Task: estimate the r2SCAN on r2SCAN+rVV10 geometries result for an I atom (bonded to Ti of the surface; one of 4 alike) of reacted SiI4 (split into Si (on Si and Ti) and 4 × I (on Ti)) on pristine (001) facet of C54-type TiSi2 (surface coverage 0.64 nm⁻²) (remark: the thin slab distorts; the surface is metastable, as it has a lower form; other products may be lower).
Answer: Bader effective charge of iodine in the ground state -0.47 e, atoms-in-molecules (AIM) charge on I with the core vacancy present and its charge counted 0.03 e and extra electrons in the adsorbate's Bader volumes with the core hole relative to the ground state (overestimate of charge transfer) 0.66

Q: What does r2SCAN with half a core hole give for an O atom (of a hydroxyl; neighbours Zn at 2.02 Å (which has 4 O), In at 2.12 Å (5 O); H at 0.978 Å; 0.98 Å from the defect) at interstitial H (charge +1; as a hydroxyl; nearest metals Zn at 2.4 Å, In at 2.4 Å, Zn at 2.6 Å, Ga at 2.7 Å and Zn at 2.9 Å) in amorphous In-Ga-Zn oxide (In:Ga:Zn = 2:2:1) (remark: such values missed their lab check; a learned potential made the glass)?
A: The E_onset(with defect) − E_onset(without defect) for the same atom's O K-edge absorption is 2.07 eV and the centre-of-gravity shift of the O K-edge absorption spectrum with respect to the same atom in the defect-free cell is 1.35 eV.

Q: What does DFT-r2SCAN give for the (Be_Si + Mg_Si) complex in 4H-SiC (P63mc) (h-site Si next to h-site Si, N↑ − N↓ equivalent to 1 μB with defect charge -1 and 0 μB with defect charge -2, not the ground-state form but a metastable one at charge -2) (remark: the spin is unsure; this method missed its lab check)?
A: The (2-/-) CTL above the VBM is 0.85 eV and the (2-/-) CTL below the CBM is 1.76 eV.

Q: What does r2SCAN+rVV10 give for an isolated Au adatom on Ta(110) under 3% biaxial compressive strain (remark: this method missed its lab check on metal adatoms)?
A: The ΔE_ads from the free atom (negative = exothermic) is -4.790 eV.

Q: What does r2SCAN on HSE06 geometries give for the (Ca_Ga + Cl_O) complex in β-Ga2O3 (C2/m) (charge +1, spin 1/2, on the O site with 3 Ga at a mean 1.91 Å and the Ga site with 6 O at a mean 2.00 Å, about C1 symmetry, nucleus: Cl with 2 Ga at 2.24 to 2.41 Å and 1 Ca at 2.55 Å, part of the defect, 3.39 Å from the atom with the most spin) (remark: the isotropic part lacks core polarization; in a test radical the isotropic part was over 25% off the all-electron value)?
A: The a_iso(³⁵Cl) is -0.44 MHz and the A_aniso(³⁵Cl) (A∥ = A_iso + 2A_aniso) is 0.26 MHz.

Task: estimate the HISS result for Sn on Hf's site next to Ta on Hf's site in monoclinic HfO2 (P21/c) (net spin 0 μB at charge +1 and 1 μB at charge 0, in a metastable form at charge 0) (remark: one charge is never the lowest (negative U); the host also self-traps holes; such values missed their lab check).
Answer: photoluminescence linewidth at 0 K for recombination of a valence-band hole with the defect in charge state 0 0.55 eV

Task: estimate the LAK on r2SCAN geometries result for a Ga atom (bonded to 5 O; to 4 O without the defect; 3.14 Å from the defect) at an O vacancy with one H 3.1 Å away (charge -1; as H on metal; the missing O was bonded to 2 Ga and 1 Zn; the metals nearest to the vacant site are In at 1.8 Å, Zn at 2.1 Å, Ga at 2.7 Å, In at 3.0 Å and Ga at 3.1 Å) in amorphous In-Ga-Zn oxide (In:Ga:Zn = 1:1:2) (remark: such values missed their lab check; a learned potential made the glass; it may ionize in a larger cell; metals trap two of the electrons, and in HSE06 such forms are almost never as stable as charge +1).
Answer: C_Q (e²qQ/h) of ⁷¹Ga 17.3 MHz

Task: estimate the RPBE on rescaled r2SCAN geometries result for one sulfur atom introduced into the amorphous TiN structure (averaged over supercells, half-occupancy condition for the most stable site with an ideal triplet S2 gas) (remark: not checked against measurements; a site's energy may be too low, if the glass itself settled; a most stable site has a host atom moved to another place, and a lower one may have been missed; a learned potential made the glass).
Answer: log10 gas pressure (bar, 25 °C) -71.7, log10 gas pressure (bar, 100 °C) -55.2 and log10 gas pressure (bar, 400 °C) -26.3

Task: estimate the r2SCAN+rVV10 result for a bilayer of H-WSTe (S-W-Te from the bottom) with its upper layer shifted 7/12 of the cell's long diagonal from AbA AcA stacking (sites lettered from the bottom, anions in capitals, AbA BaB is at 1/3) (remark: not checked against measurements; rough, as the gap is nearly or fully closed).
Answer: total energy relative to the AbA BaB configuration 28.67 meV per unit cell, vertical separation between the closest atomic planes of neighboring layers 3.479 Å and change in electrostatic potential from the bottom vacuum to the top vacuum 2702.0 mV

Task: estimate the rev-vdW-DF2 result for the band of the skeletal bend at CH2 bonded to C and two Ru (mixed with the symmetric Ru-C stretch of CH2 bonded to C and two Ru; one mode per cell) at the reacting site after the step Et* → CH2=CH2* + H* (earlier: Et is adsorbed alone) on uncovered (0001) face of ruthenium (lateral cell size 1.0 nm²) (remark: not checked against measurements; the product may have lower forms).
Answer: absolute IR intensity A per cell (E-field perpendicular to the surface) 0.0 km/mol

Task: estimate the r2SCAN+rVV10 result for the reaction In-O + HF → In-F + H-O of one molecule with one In-O bond in InGaZnO4 glass (one scissile bond of 2.2 Å picked for a low-energy TS, attacked In centre bearing 5 O, departing O bearing 2 Zn and 2 In at 103°, 104° and 105° to the scissile bond) (remark: this method missed its lab check on reaction energies; a learned potential made the glass; other bonds change too; the search is unsure in glasses with a metal; the molecule falls apart with no barrier; includes a lasting rearrangement of the glass).
Answer: product-state energy with the free molecule plus empty glass as the zero of energy (negative = more stable) -1.19 eV

Q: What does harmonic transition-state theory on r2SCAN+rVV10//rev-vdW-DF2 give for the reaction Co(iPr-amd)2* → Co(CH3CH(CH3)NC(CH2)NCH(CH3)CH3)(iPr-amd)* + H* on Si-terminated CoSi2(111) precovered with 4.0 I per nm² (1.49 nm² cell, iPr-amd: N,N'-diisopropylacetamidinate) (remark: the same calculation in rev-vdW-DF2 missed its lab check on clean surfaces' barriers; may be too fast, as any rise to the separated fragments isn't counted; may be bound too weakly, as this method favours another spin)?
A: The 200 °C forward rate constant, log10(k/s⁻¹) is -6.4, the 300 °C forward rate constant, log10(k/s⁻¹) is -3.2 and the 400 °C forward rate constant, log10(k/s⁻¹) is -1.0.

Q: What does r2SCAN+rVV10//rev-vdW-DF2 give for the surface reaction Al(CH3)3_ads → Al(CH3)2_ads + CH3_ads on Ni2Al3(10-11), Al termination (remark: the same calculation in rev-vdW-DF2 missed its lab check; the saddle has no imaginary mode on a rigid slab)?
A: The activation energy from the adsorbed reactant is 0.02 eV and the TS energy vs. gas-phase reactant is -1.29 eV.

Task: estimate the DFT-r2SCAN result for a Ga atom (bonded to 4 O; 3.61 Å from the defect) at an O vacancy (charge +2; the missing O was bonded to 2 Ga and 1 Zn; nearest metals Zn at 2.1 Å, Ga at 2.4 Å, Ga at 2.6 Å, Ga at 2.9 Å and Ga at 3.2 Å) in gallium zinc oxide (amorphous, 5 Ga per 1 Zn) (remark: not checked against measurements; a learned potential made the glass; without the cell's charged background, about 0.2 eV higher per unit of positive charge; with the core hole its sign may differ).
Answer: initial-state Ga 1s core-level shift (CLS) from the mean Ga binding energy in the defect-free film -0.13 eV and Ga 1s binding energy shift in the initial-state approximation, relative to the same atom without the defect -0.12 eV

Task: estimate the HSE06 (relaxed in HSE06) result for interstitial H in amorphous In2O3 (in cells of 150 atoms) (remark: a learned potential made the glass; not checked against measurements).
Answer: standard deviation over sites of the lowest single-hop barrier for proton transfer to another O, charge +1 0.25 eV

Q: What does DFT-PBEsol give for the open step along [11-2] on the (111) surface of Co (Fm-3m) (unreconstructed, one layer high, from the vicinal (243) surface with terraces 7.3 Å wide) (remark: the same calculation in r2SCAN+rVV10 missed its lab check)?
A: The step energy per repeat unit along the edge is 954 meV and the step energy per unit length is 225.0 meV/Å.